Simulation summary

Ga7N3As4 in R3, neutral Ga vacancy (site 3 of 3), 42-atom cell, from the pure elements by MACE-MPA-0+D3(BJ) (machine-learned potential) => E_f 2.01 eV
Rb₂FrBr₃ in P-3m1 by DFT-r2SCAN => a-axis lattice constant 5.006 angstrom, lattice constant c 12.39 angstrom
MoTiSe₂Te₂ in P3m1 by optB88-vdW => density of states within about 0.4 eV of the Fermi energy 0.384 states/eV per atom
TlLiNa₂Cl₆ in R3, neutral lithium on the thallium site, periodic cell with 40 atoms by DFT-r2SCAN => computed largest Eg near the Fermi energy 3.627 eV, computed HOMO-LUMO energy gap ΔEHL 1.545 eV
Ga₉Zr₂Y in P4/mmm, neutral zirconium vacancy, 24-site supercell, all Δμ = 0 relative to the elemental phases by DFT-r2SCAN (remark: doubtful) => E_f 2.16 eV
Ni₆PtCo₂Cu₅ in Cm by DFT-r2SCAN (remark: doubtful: the cell and its end members may not have kept one structure) => mixing energy relative to Cu₅Co₃Ni₆ and Cu₅Pt₃Ni₆ in the Cm structure 11.69 meV atom⁻¹
TaRb₂SCl₅ in I4mm, nitrogen-for-sulfur substitution, 1 in every 4 substituted by DFT-r2SCAN => computed largest Eg near the Fermi energy 1.774 eV, computed HOMO-LUMO energy gap ΔEHL 0.791 eV
SrV2O6 in C2/c, (001) surface, 8.4 Å film by PBEsol+U => computed minimum vertical band gap 2.919 eV